{"compound": "hydroxylated monoclinic HfO2(001), with 7.6 bridging OH per nm², then modified (added HF: 0.9 per nm²)", "system": "recoil ejection of HfF from the surface, outward momentum normal to the surface imparted to the entire HfF moiety, attached via 6 Hf–O bonds with its Hf lying 1.90 Å beneath the topmost atom, 1.06 nm² simulation cell, 0 K", "method": "r²SCAN+rVV10 on r²SCAN geometries", "remark": "not checked against measurements", "energy cost of removing a neutral HfF group with both fragment and surface held rigid [eV]": 21.08}
{"compound": "1L MoS2 with 2.9 Cl_S substitutions per nm²", "system": "recoil ejection of Mo from the surface, kick along the outward normal to Mo, 4 Mo-S and 2 Mo-Cl bonds to the surface, 1.90 Å below the highest atom, 1.40 nm² cell at 0 K", "method": "PBEsol on r²SCAN geometries", "remark": "not checked against measurements", "ΔE for removal of neutral Mo to infinity (all atoms frozen) [eV]": 10.55}
{"compound": "non-crystalline Si3N4 with NH2 and NH, rearranged, then with added HCl at an areal density of 0.9 nm⁻²", "system": "recoil ejection of SiCl from the surface, outward momentum normal to the surface imparted to the entire SiCl moiety, attached via 3 Si–N bonds with its Si lying 2.31 Å beneath the topmost atom, 1.16 nm² simulation cell, 0 K", "method": "r²SCAN+rVV10 on r²SCAN geometries", "remark": "not checked against measurements; a learned potential made the glass", "energy cost of removing a neutral SiCl group with both fragment and surface held rigid [eV]": 12.47}
{"compound": "initially bare W(110), then modified (added O: 3.5 per nm²)", "system": "recoil ejection of WO from the surface, kick along the outward normal to the group WO as a whole with ligands that it shared with its neighbours, which has 10 W-W and 2 O-W bonds to the surface and whose W lies 1.15 Å below the highest atom, 0.85 nm² cell at 0 K", "method": "r²SCAN", "remark": "this method missed its lab check on differences between elements' cohesive energies", "energy cost of removing a neutral WO group with both fragment and surface held rigid [eV]": 13.06}
{"compound": "Ge(111) surface with every top-layer atom capped by a single Cl", "system": "recoil ejection of GeCl from the surface, entire GeCl fragment knocked perpendicularly away from the surface, initially held by 3 Ge–Ge bonds with its Ge atom 2.16 Å lower than the highest atom, lateral cell area 1.25 nm², 0 K", "method": "r²SCAN+rVV10 on r²SCAN geometries", "remark": "the same calculation in r2SCAN missed its lab check on differences between elements' cohesive energies", "energy cost of removing a neutral GeCl group with both fragment and surface held rigid [eV]": 5.05}
{"compound": "clean Si0.5Ge0.5(100) p(2x2) slab with tilted dimers", "system": "recoil ejection of Si from the surface, outward normal recoil of Si (2 Si-Si, 1 Si-Ge surface bonds, depth 0.94 Å below the top atom), cell area 1.22 nm², 0 K", "method": "r²SCAN", "remark": "not checked against measurements", "ΔE for removal of neutral Si to infinity (all atoms frozen) [eV]": 6.27}
{"compound": "HF-dosed α-cristobalite SiO2(101) (0.6 nm⁻² HF on a surface with 4.9 nm⁻² F)", "system": "recoil ejection of H from the surface, H knocked outward at 0° to the surface normal, no atom higher, 1 H-O bond to the substrate, 1.63 nm² supercell at 0 K", "method": "r²SCAN+rVV10 on r²SCAN geometries", "remark": "not checked against measurements", "ΔE for removal of neutral H to infinity (all atoms frozen) [eV]": 5.59}